Calculated properties

- Hg4SSe2Te (space group Amm2): DFT-LDA formation energy per atom -0.17 eV per atom